First-principles data

ordered Sn₀.₅Si₀.₅O₂, slab model of the (010) surface, ~10 Å thick ({110} of the parent tetragonal lattice) by HSEsol → ionization energy 8.19 eV